Calculated properties

Compound  Space group  Case  Method  Remark  Result
orthorhombic BeCd<sub>3</sub>Se<sub>2</sub>Te<sub>2</sub>  Cmm2  -  DFT-PBEsol  doubtful  average high-frequency dielectric constant 8.280; directionally averaged long-wavelength refractive index 2.878
orthorhombic Nb<sub>5</sub>Mo  Cmmm  -  DFT-HSE06  -  formation energy per atom 0.0 eV atom⁻¹
tetragonal Lu<sub>4</sub>CNO<sub>2</sub>  I4/mmm  -  DFT-PBEsol  -  second-order elastic constant C<sub>33</sub> 406.9 GPa; second-order elastic constant C<sub>44</sub> 121.6 GPa; Poisson's ratio (Hill) 0.190; isotropic aggregate V<sub>P</sub> 5.418 km/s; transverse wave speed c<sub>T</sub> in a polycrystalline solid 3.353 km/s; Debye temperature from elastic wave velocities 467.6 K
monoclinic Cu<sub>2</sub>CrScO<sub>4</sub>  C2/m  -  DFT-HSE06  -  net magnetic moment μ 0.0 μ_B/atom
orthorhombic AuPd<sub>2</sub>Al<sub>4</sub>  Cmmm  -  PET-OMat-S (machine-learned potential)  -  formation energy per atom -0.6 eV atom⁻¹
rhombohedral La<sub>2</sub>ZnAl<sub>3</sub>  R-3m  -  DFT-PBEsol  without LO-TO splitting  ω<sub>max</sub>(Γ) 331 cm^-1
orthorhombic MgZr<sub>3</sub>N  Pmmm  under 12 GPa pressure  MS2  -  density of states N(E) averaged over approximately E<sub>F</sub> ± 0.2 eV 0.585 states/eV per atom
tetragonal AgGa<sub>3</sub>As<sub>2</sub>Se<sub>2</sub>  P-4m2  -  PET-MAD-S 1.6+D3(BJ) (machine-learned potential)  without LO-TO splitting  ω<sub>max</sub>(Γ) 275 cm^-1